Computed values

A C atom (in a molecule with no bond to the surface; bonded to 3 H and Si; one of 6 alike) of intact adsorbed SiMe3(NHSiMe3) on α-cristobalite SiO2(101) with 4.9 single silanols per nm² (coverage 0.61 per nm²) was studied in r2SCAN+rVV10, where its r(C-H) equals 1.09 angstrom, its r(C-Si) equals 1.86 angstrom and its height h above the top non-H atom of the adsorbate-free slab equals 1.7 angstrom.